rhombohedral Er₂In₂S in R-3m
functional: SevenNet-l3i5 (machine-learned potential)
softest optical mode frequency at q = 0 (negative if unstable): 43.60 cm-1

Fr2K3Cl5 in C2/m
functional: HSE06
ΔH_f: -2.03 eV per atom

orthorhombic WPt₂ in Immm, under uniaxial strain of -1.5% in the [100] direction
functional: HSE06
calculated band gap: 0.00 eV

MoP in Fm-3m
functional: MS1
ΔH_f: 0.20 eV per atom

Au2Si in Fm-3m
functional: WC
electronic DOS in a window of about ±0.2 eV centered on the Fermi energy: 0.359 states/eV per atom
average Fermi velocity: 11.69 10⁵ m/s

trigonal TaCrSiC₃ in P3m1
functional: LAK
remark: doubtful: it includes the strain energy of another functional's geometry
ΔH_f: 0.12 eV per atom

monoclinic La₆AsP₃Se₂ in C2, under biaxial strain of +2.4% in the (100) plane, other dimensions fixed
functional: PET-OMat-S (machine-learned potential)
remark: without LO-TO splitting
highest-frequency Γ mode without LO–TO splitting: 234 cm-1

trigonal Cd₂ZnSe₂Te in P3m1
functional: PBEsol
softest optical mode frequency at q = 0 (negative if unstable): 29.05 cm-1
orientation-averaged phonon thermal conductivity at 300 K: 6.787 W/(m K)
lattice thermal conductivity perpendicular to the c axis at 300 K: 7.078 W/(m K)
c-axis lattice thermal conductivity at 300 K: 6.206 W/(m K)
orientation-averaged phonon thermal conductivity at 300 K for isotopically pure material: 6.927 W/(m K)

rhombohedral Cd₃Zn₂Se₂Te₃ in R3m, biaxially strained by -1.5% in the (0001) plane
functional: PET-OMat-S (machine-learned potential)
softest optical mode frequency at q = 0 (negative if unstable): 25.40 cm-1

trigonal ZrHfGeS₆ in P3m1, lattice fixed to that of ZrTiGeS₆
functional: GW (G0W0 from HSE06)
calculated band gap: 1.35 eV

rhombohedral PdInAu₂Sn₂ in R3m
functional: r2SCAN
bulk resistivity × MFP, c direction: 13.39 10⁻¹⁶ Ω m²

monoclinic Ba₂CaSnTe₄ in P2/m
functional: ωB97X
calculated band gap: 6.11 eV

tetragonal CaMgSe₂ in P4/mmm
functional: r2SCAN
m_h* (harmonic average over directions): 0.383 m0
relative total energy (R-3m phase taken as zero): 47.22 meV/atom

YInGe2O7 in C2, -2% biaxial strain in the (001) plane
functional: PET-OMAD-S (machine-learned potential)
total energy per atom referenced to zero strain: 5.932 meV/atom
average of the two in-plane principal stresses (tension taken as positive): -3.580 GPa

cubic W₃Mn in Fm-3m
functional: HSE06
softest optical mode frequency at q = 0 (negative if unstable): 150.3 cm-1

rhombohedral SrPtSi₂ in R-3m
functional: HSE06
ΔH_f: -0.79 eV per atom